Calculated properties

transition-state theory on r2SCAN+rVV10 predicts that the reaction [C6H6O3P]* + HfCl4 → Cl* + [C6H6O3P]HfCl3* at a full inhibitor layer of phenylphosphonic acid (bound by PhPO3H2 + OH* → PC6H5O3* + H* + H2O; 3.3 per nm²) on amorphous HfO2 with 6.7 OH per nm² (1.19 nm² cell, gas at 10 Pa) (remark: not checked against measurements; from a constrained structure, not a true saddle; in the adsorbed product the ligand only bridges to the surface; one patch of a glass that a learned potential made; the top may be a constrained point on the way into the layer; the top of the way in, as none of the reaction's own was located; with estimated vibrations) has a log10 of the reverse rate constant in s⁻¹ at 250 °C of 5.4.